CH₃C(CH₃)N adsorbed on Al-terminated theta-CuAl₂(001)
functional: optB88-vdW//rev-vdW-DF2
remark: the same calculation in rev-vdW-DF2 missed its lab check
formation energy relative to CH₄(g), NH₃(g) and H₂(g): 1.30 eV